At the PBEsol on r2SCAN+rVV10 geometries level, a short-circuited W(110)/Hf0.5Zr0.5O2(001)/W(110) capacitor with a polar Pca2_1 film (8 cation planes thick, ordered alloy, bcc W strained to fit the film, abrupt single-domain model, polarization counted from cubic fluorite, with 1/6 O removed for each outermost cation at its top interface, polarized toward the top interface) (remark: the same calculation in HSE06 missed its lab check) shows an electron injection barrier at the electrode from which the polarization points away of 1.36 eV, an E_C − E_F at the interface that the polarisation points towards of 1.48 eV, a p-type Schottky barrier with polarisation pointing away from the interface of 2.69 eV and a p-type Schottky barrier with polarisation pointing towards the interface of 2.57 eV.
At the r2SCAN + SOC + Boltzmann transport with a constant mean free path level, MoSi2-type Zr2Pd in I4/mmm (r2SCAN structure) (remark: the same calculation in r2SCAN missed its lab check) shows a 295 K Hall concentration (unsigned, from the mean Hall coefficient) of 4.57 ×10²² cm⁻³ and a Hall mobility μ_H at 295 K per nanometer of mean free path of 1.07 cm²/(V s).
At the scalar-relativistic r2SCAN level, a two-atom system of uncharged Ge and In in free space (lowest-lying state found, unrestricted orbitals) shows an expectation value of S² at a separation of 2.4 Å of 3.76.
At the r2SCAN with HSE06 band edges level, Zr-site P (PZr) in orthorhombic HfZrO4 in Cmmm (remark: this method missed its lab check) shows a maximum stable charge state of 1 e and a lowest charge state that is stable of -1 e.
At the r2SCAN meta-GGA level, polar o-HfO2 with 6.25% of the cations replaced by Y and 1.56% of the O sites left vacant as compensation ((001) film, ε_xx = ε_yy = +2%, single SQS cell (Hf30Y2O63)) (remark: not checked against measurements) shows an ε_r^S (static, mean) of 24.5, a static dielectric constant perpendicular to the film plane at constant strain of 25.5, an orientationally averaged ε_∞ of 4.62, a static dielectric constant for E ∥ a (long axis), clamped cell of 20.4, a κ along b (static, fixed strain) of 27.6 and a static relative permittivity ε_r along the polar c-axis at constant strain of 25.5.
According to r2SCAN+rVV10//rev-vdW-DF2, solid Ga(C9H15N2)(Me)2 (C9H15N2 has SMILES CC(C)(C)NCc1ccc[n-]1) (hypothetical P21/c molecular crystal with 4 formula units in the primitive cell, packing taken from the Al analog) (remark: the same calculation in rev-vdW-DF2 missed its lab check on differences between like compounds) has an electronic energy change on sublimation (no vibrational terms) of 119.7 kJ/mol and a ΔH_sub(298 K) estimated as ΔE_static − 2RT of 114.7 kJ/mol.
According to ωB97M-V//ωB97X-D3(BJ), gaseous Mo(CO)(NH3) (name: ammine(carbonyl)molybdenum) has a spin degeneracy of the electronic ground state of 5.
According to DFT (PBEsol), polar orthorhombic (Pca21) Hf0.5Zr0.5O2 with Ga on 6.25% of the cation sites, Sc on 6.25% of the cation sites and compensating vacancies on 3.12% of the O sites (stress-free, one quasi-random Hf14Zr14Ga2Sc2O62 cell, uniform polarization reversal through the tetragonal structure) (remark: the same calculation in r2SCAN+rVV10 missed its lab check; a more distorted form of the stress-free polar phase is lower; includes an atom's hop to another site; real films switch at far lower fields) has a forward intrinsic coercive field (maximum-slope estimate from the switching path) of 13.7 MV/cm and an E_c,int from the path's maximum slope, backward direction of 10.7 MV/cm.
At the r2SCAN+rVV10 level, the etch step (*Si)2(*SiH)GeH + H2O(g) → (*Si)(*SiH)GeH(OH) + *SiH (H2O breaking the Ge-Si back bond) on Si0.5Ge0.5(100)(2×1) with one H per dimer atom (site with one Ge atom initially bonded to one H (1.54 Å) and three Si (2.40, 2.41, 2.44 Å), 1.22 nm² surface cell) (remark: one random arrangement of the alloy) shows a product-state length of the new Ge-O bond of 1.81 Å and a product-state length of the new Si-H bond of 1.48 Å.
According to harmonic transition-state theory on RPBE//rev-vdW-DF2, the reaction NH3* + F* → NH2* + HF* on the Al/Ir-terminated IrAl(110) surface has a base-10 logarithm of the per-site reverse rate constant in s⁻¹ at 300 °C and unit coverages of 9.4.
According to DFT (PBEsol), tetragonal (P42/nmc) HfO2 with Ce on 6.25% of the cation sites, the dopants occupying adjacent cation planes in turn, normal to the b axis of the polar phase (σ = 0, Hf30Ce2O64 supercell) has a shortest axis of the pseudocubic unit cell of 5.068 Å, a pseudocubic lattice parameter b_pc, with a_pc ≤ b_pc ≤ c_pc of 5.069 Å and a longest pseudocubic lattice parameter of 5.182 Å.
According to PBEsol ΔSCF on r2SCAN+rVV10 geometries, a C atom (bonded to H and 2 C) of intact adsorbed acetylacetone (enol) on amorphous Al2O3 with 7.2 OH per nm² (coverage 0.90 per nm²) (remark: one small patch, and a learned potential made the glass; the surface is metastable, as it has a lower form) has a C 1s core-electron binding energy (CEBE) from the adsorbate-free substrate's vacuum level on a scale anchored to one measured line of 290.43 eV.
According to HISS, an O vacancy with one extra N atom near the interface between (001)-oriented bixbyite In2O3 and an amorphous Al2O3 overlayer (7.3 Å past interface 1 into the bixbyite In2O3) (remark: one site in one model; includes a wider rearrangement of the stack; the same calculation in HSE06 missed its lab check) has a thermodynamic charge transition level ε(+3/+2) above the valence-band maximum of bixbyite In2O3 of 1.59 eV.
According to r2SCAN meta-GGA, interstitial O paired with Ta substituting for Al in cubic Al in Fm-3m (cell with 108 lattice sites, defect–defect distance 4.31 Å, 1 bridging host atom, O 4-fold coordinated to Al) (remark: not checked against measurements; the interaction reaches far, so further shells and periodic images may matter) has an E_bind (> 0 attractive, < 0 repulsive) of 0.084 eV.
According to CCSD(T)//ωB97X-D3(BJ), bond scission in a free W(CO)(NH3) molecule to form W(CO) and NH3 (remark: not checked against measurements; a ground state's spin is unsure) has a ΔE_diss(0 K) of 1.44 eV.
According to HSE06 + Boltzmann transport with a constant relaxation time, AlB2-type ZrB2 in P6/mmm (r2SCAN structure) (remark: the same calculation in r2SCAN missed its lab check on Hall coefficients for a constant mean free path) has an ordinary R_H (B ∥ a, B → 0, 295 K) of -21.1 ×10⁻¹⁰ m³/C, an ordinary Hall coefficient R_0 in the low-field limit (T = 295 K, H ∥ c, negative for electrons) of -12.8 ×10⁻¹⁰ m³/C and a directional mean of the ordinary Hall coefficient for ω_cτ ≪ 1 at 295 K (R_H < 0 for electrons) of -18.3 ×10⁻¹⁰ m³/C.
At the transition-state theory on ωB97M-V//r2SCAN+rVV10 with a CCSD(T) cluster correction level, the reaction O-SiH(NMe2)2* + H2O2 → O-Si(NMe2)2(OH)* + H2O (oxidant's insertion; following O-H* + SiH(NMe2)3 → O-SiH(NMe2)2* + HNMe2; the grafted Si is bonded to one O of the surface) on hydroxylated α-cristobalite SiO2(101) with 4.9 single silanols per nm² (surface supercell of 1.63 nm²) (remark: not checked against measurements) shows a log10(k/s⁻¹) from the adsorbed state at 300 °C of 2.0 and a log10(k/s⁻¹) from the adsorbed state at 400 °C of 3.7.
At the LAK on r2SCAN geometries level, an O atom (neighbours Ga at 1.85 Å (which has 3 O), Ga at 1.93 Å (5 O), Zn at 2.10 Å (4 O), Zn at 2.20 Å (4 O); 2.34 Å from the defect) at an O vacancy holding one H (charge 0; as H on metal; the missing O was bonded to 1 Ga and 3 Zn; nearest metals Ga at 1.7 Å, Zn at 2.1 Å, Zn at 2.1 Å, Zn at 2.5 Å and Ga at 3.2 Å) in amorphous Ga-Zn-O with Ga:Zn = 1:5 (remark: a learned potential made the glass; this form is never the stable one in HSE06) shows a site-projected s spin magnetisation (PAW sphere) of 0.007 electrons and an on-site p spin magnetisation within the PAW radius of 0.069 electrons.
According to LC-ωPBE-D3(BJ)/SMD//B3LYP-D4 with no outer waters, the aqueous conversion of [Mn(C2O4)(H2O)4] (octahedral, sextet, ligand bound by 2 carboxyl O) to [Mn(C2O4)(H2O)3] (trigonal bipyramidal, sextet, ligand bound by 2 carboxyl O) (balanced by liquid water; ligand, in any protonation state: oxalate) (remark: not checked against measurements) has a Gibbs energy change under standard-state conditions at 25 °C of 7.5 kJ/mol.
At the r2SCAN+rVV10 level, the 6-cation-layer free-standing (10-10) slab of hexagonal wurtzite AlN (P63mc) (clean surface, 3×2 supercell) (remark: not checked against measurements; the k-mesh can miss a band edge) shows an ionisation potential averaged over the two faces of 5.85 eV, an electron affinity E_vac − E_C (avg. of both sides) of 2.64 eV and a calculated electronic band gap (counting any surface states) of 3.21 eV.
At the HSE06 hybrid DFT level, an O vacancy near the Al2O3/cation-terminated In0.5Ga0.5As(001) interface (3.3 Å into the amorphous Al2O3 from interface 2, the lower cation-terminated (001) face of In0.5Ga0.5As against Al2O3, at a site bonded to 3 Al) (remark: one site in one model) shows a net spin moment, q = +1 of 1 μB, a shortest Al···Al separation across the vacancy, charge state +1 of 2.82 Å and a highest Hirshfeld atomic spin density, on Al, q = +1 of 0.28 μB.
At the LAK on r2SCAN geometries level, a Ga atom (bonded to 5 O at 1.86 to 2.11 Å) in amorphous InGaZnO4 (cooled at 270 K/ps) (defect-free, quenched sample 5) (remark: such values missed their lab check; a learned potential made the glass) shows a gallium-71 quadrupolar coupling C_Q of 24.7 MHz.
According to RPBE, the Ru vacancy on Al/Ru-terminated Os2Al3-type Ru2Al3(103) (ideal cut, lowest-energy termination) (remark: the same calculation in r2SCAN missed its lab check on pure metals' adatoms; uses lower magnetic states in which it wasn't relaxed) has an activation energy for migration along [010] of 1.34 eV and an Arrhenius activation energy for diffusion (formation + migration) in direction [010], stoichiometric material at 300 °C of 1.61 eV.
At the DFT (PBEsol) level, Ge at the Cu(111)/TiN(111) coincidence interface with N-terminated TiN (one impurity atom per 0.66 nm², near-coincidence match of 4:3 surface cells, in-plane rotation 30°, misfit accommodated by straining TiN -2.4% and -2.4%) (remark: the same calculation in r2SCAN missed its lab check; an idealized interface, with no sites tried inside the TiN) shows a change in Griffith work of interfacial separation per solute atom (Rice-Wang, negative if embrittling), solute on the TiN fracture surface of -2.00 eV.